Simulation summary

[DFT-PBEsol] a single Ru adatom on Pt(111) with a quarter monolayer of I (remark: the adatom is metastable, as it's lower once it enters or rearranges the surface; functionals disagree on its spin; the added element's arrangement is assumed): distance to the nearest Pt atom (at its lowest site) = 2.41 Å, height above the clean surface's outermost atom (at its lowest site) = -0.34 Å, Bader charge (at its lowest site) = 0.34 e, magnitude of its Hirshfeld spin moment (at its lowest site) = 0.00 μB